DFT results

Within DFT-r2SCAN, BaPd$_2$Ge$_2$ (#139) is found to have a magnetic moment per atom of 0.00 μB per atom.
Within DFT-r2SCAN, CaMg$_2$Cu$_2$ (#139) is found to have a magnetic moment per atom of 0.00 μB per atom.
Within DFT-r2SCAN, Sr$_4$CaTlGe$_2$ (#140) (remark: the magnetic order is undecided) is found to have a magnetic moment per atom of 0.00 μB per atom.
Within DFT-r2SCAN, YbGa (#221) is found to have a magnetic moment per atom of 0.00 μB per atom.
PbP (#187) was studied in DFT-r2SCAN, where its magnetic moment per atom equals 0.00 μB per atom.
Within DFT-r2SCAN, Rb3MoN3 (Cmcm) is found to have a magnetic moment per atom of 0.29 μB per atom.
Within BEEF-vdW, Mg3MoO6 (R3) is found to have a magnetic moment per atom of 0.00 μB per atom.
Within r²SCAN+rVV10, LaSeCl (#62) is found to have a magnetic moment per atom of 0.00 μB per atom.
ScIn(BO3)2 (R-3) was studied in DFT-r2SCAN, where its magnetic moment per atom equals 0.00 μB per atom.
AgHgGaSe$_3$ (#20) was studied in r²SCAN+rVV10, where its magnetic moment per atom equals 0.00 μB per atom.
In(TeO$_3$)F (#14) was studied in r²SCAN+rVV10, where its magnetic moment per atom equals 0.00 μB per atom.
ZnInGaTe$_4$ (#82) was studied in r²SCAN+rVV10, where its magnetic moment per atom equals 0.00 μB per atom.
Within DFT-r2SCAN, NaTaSi$_2$O$_7$·3H$_2$O (#1) is found to have a magnetic moment per atom of 0.00 μB per atom.
Sr$_3$NbSb$_3$O (#62) was studied in r²SCAN+rVV10, where its magnetic moment per atom equals 0.00 μB per atom.
TaNbSe$_2$S$_4$ (#11) was studied in r²SCAN+rVV10, where its magnetic moment per atom equals 0.00 μB per atom.
BiGa2Se4 (P4/nnc) was studied in r²SCAN+rVV10, where its magnetic moment per atom equals 0.00 μB per atom.
Within DFT-HSE06, Hf$_3$Pt$_3$ZnSb$_2$ (#44) is found to have a magnetic moment per atom of 0.00 μB per atom.
Within r²SCAN+rVV10, GaTeBr (#58) is found to have a magnetic moment per atom of 0.00 μB per atom.
Within r²SCAN+rVV10, Pd$_2$HgTe (#187) is found to have a magnetic moment per atom of 0.00 μB per atom.
BaRh$_2$Ga$_2$ (#139) was studied in r²SCAN+rVV10, where its magnetic moment per atom equals 0.00 μB per atom.
LaRhC$_2$ (#38) was studied in DFT-r2SCAN, where its magnetic moment per atom equals 0.00 μB per atom.
Within DFT-HSE06, NaHTeO$_3$ (#2) is found to have a magnetic moment per atom of 0.00 μB per atom.
Within DFT-r2SCAN, SrAuAs (#194) is found to have a magnetic moment per atom of 0.00 μB per atom.
CdSnP$_2$Se$_6$ (#4) was studied in DFT-r2SCAN, where its magnetic moment per atom equals 0.00 μB per atom.
Within DFT-r2SCAN, AgBiS$_2$ (silver bismuth sulfide) (#15) is found to have a magnetic moment per atom of 0.00 μB per atom.
Within DFT-r2SCAN, MoS$_4$ (molybdenum tetrasulfide) (#148) is found to have a magnetic moment per atom of 0.00 μB per atom.
Within DFT-PBEsol, HfZrN (#156) is found to have a magnetic moment per atom of 0.00 μB per atom.
Within HSE06+D3, RbCa$_2$InCl$_6$ (#11) is found to have a magnetic moment per atom of 0.00 μB per atom.
Rb$_2$AuAs (#63) was studied in r²SCAN+rVV10, where its magnetic moment per atom equals 0.00 μB per atom.
PbTe (lead telluride) (#166) was studied in DFT-r2SCAN, where its magnetic moment per atom equals 0.00 μB per atom.
Li4ZnSi3 (P3m1) was studied in r²SCAN+rVV10, where its magnetic moment per atom equals 0.00 μB per atom.
Mg$_6$IrAl$_2$ (#189) was studied in DFT-r2SCAN, where its magnetic moment per atom equals 0.00 μB per atom.